Simulation summary

compound	system	functional	remark	core-level Co 2p3/2 binding energy (from the Fermi level, calibrated to one measured line) [eV]
bare Ru(0001)	Co atom (bonded to 10 C) of intact adsorbed CoCp2, coverage 0.99 per nm²	r2SCAN ΔSCF on r2SCAN+rVV10 geometries	its lab check passed, but had no case like this; may be in another magnetic state; its calibration, in a metal, may not carry over; less sure for a transition metal in a compound	778.25
bare Co(0001) surface	surface Co atom (bonded to 9 Co, and to F of the adsorbate; level with the adsorbate-free surface's top heavy atom; one of 6 alike) beside the adsorbed product of the step WF5* → WF4* + F* (earlier: WF6 dissociates at its bond to F), surface coverage 1.19 nm⁻²	RPBE ΔSCF on r2SCAN+rVV10 geometries	its lab check passed, but had no case like this; its calibration, in a metal, may not carry over; the product may have lower forms; about the mean of a spin-split line	778.09
bare Mo(110) surface	Co atom (bonded to 5 C, and to Mo of the surface) of intact adsorbed dicobalt hexacarbonyl tert-butylacetylene, surface coverage 0.65 nm⁻²	RPBE ΔSCF on r2SCAN+rVV10 geometries	its lab check passed, but had no case like this; partly dissociated, with a bond stretched by over 18%; its calibration, in a metal, may not carry over; less sure for a transition metal in a compound	779.30